DFT results

O-vacancy–2F complex near the interface of an orthorhombic Hf0.5Zr0.5O2(100) layer on amorphous Al2O3, in the amorphous Al2O3, 0.0 Å away from interface 1
functional: HSE06
remark: one site in one model; this method missed its lab check
A_iso(91Zr) of the atom with the highest spin population, q = -1: 55.8 MHz